DFT results

Crystal & System & Theory & Remark & Result \\
\hline
first transition state in the aqueous cleavage of the Si-Si bond of SiH(OH)2-SiH3 (a cluster model of silicon) by HF & 3 further explicit waters, etchant at 1 mol/L, associative path; at this point: Si-F forms and H transfer & ωB97M-V/SMD//B3LYP-D4 & - & WBI of the Si–Si bond to the leaving group 0.93; IAO atomic charge at the Si centre 1.24 e; q_IAO(leaving Si) 0.31 e; Wiberg bond index of the forming Si–F bond 0.20 \\
a bilayer of WSSe (S-W-Se from the bottom) on WSSe (Se-W-S from the bottom) in AbA BcB stacking & sites lettered from the bottom, anions in capitals, doped by two symmetric gates, carriers at 300 K, atoms held fixed & LDA & not checked against measurements & fraction of carriers in layer 1 from the bottom at an electron density of 0.3×10¹³ cm⁻² 0.64; fraction of carriers in layer 2 from the bottom at an electron density of 0.3×10¹³ cm⁻² 0.36; fraction of carriers in layer 1 from the bottom at an electron density of 1×10¹³ cm⁻² 0.63; fraction of carriers in layer 2 from the bottom at an electron density of 1×10¹³ cm⁻² 0.37; fraction of carriers in layer 1 from the bottom at an electron density of 3×10¹³ cm⁻² 0.60; fraction of carriers in layer 2 from the bottom at an electron density of 3×10¹³ cm⁻² 0.40 \\